| Formula | System | Method | Shortest bond from adsorbate Al to surface Ni [Å] | Shortest bond from adsorbate Al to surface Al [Å] | Shortest bond from adsorbate O to surface Al [Å] | Al-C bond length within the adsorbate [Å] | Longest C-C bond length within the adsorbate [Å] | Al-O bond length within the adsorbate [Å] |
|---|---|---|---|---|---|---|---|---|
| Al(CH3CH(CH2)CH3)(dmap) adsorbed on Al/Ni-terminated NiAl(110) | dmap: 1-dimethylamino-2-propoxide | rev-vdW-DF2 | 2.39 | 2.91 | 1.92 | 2.00 | 1.53 | 1.87 |